{"compound": "Li4MgN2", "space_group": "No. 166", "method": "PET-OMat-S (machine-learned potential)", "remark": "without LO-TO splitting", "maximum zone-center phonon frequency (no LO-TO splitting) [cm^-1]": 654}
{"compound": "Ir3WO8", "space_group": "No. 71", "method": "SevenNet-l3i5 (machine-learned potential)", "remark": "without LO-TO splitting", "maximum zone-center phonon frequency (no LO-TO splitting) [cm^-1]": 694}
{"compound": "MoGaO4", "space_group": "No. 65", "method": "LDA", "remark": "without LO-TO splitting", "maximum zone-center phonon frequency (no LO-TO splitting) [cm^-1]": 836}
{"compound": "RbNaCdSe2", "space_group": "I-4m2", "method": "PET-OMat-S (machine-learned potential)", "remark": "without LO-TO splitting", "maximum zone-center phonon frequency (no LO-TO splitting) [cm^-1]": 229}